{"compound": "WSeTe", "space_group": "Pmmn", "system": "sheet, 1 layer", "method": "HISS", "ionization energy [eV]": 5.27}
{"compound": "rhombohedral In4GaAs3Sb2 (11-20) surface", "space_group": "R3m", "system": "8.7 Å film", "method": "GGA-PBEsol", "ionization energy [eV]": 4.77}
{"compound": "rhombohedral Cd4HgSe2Te3 (010) surface", "space_group": "R3m", "system": "6.7 Å film", "method": "r2SCAN meta-GGA", "ionization energy [eV]": 5.53}
{"compound": "rhombohedral BaBi2O4", "space_group": "R-3m", "system": "2D slab, 2 layers", "method": "r²SCAN+rVV10", "ionization energy [eV]": 4.70}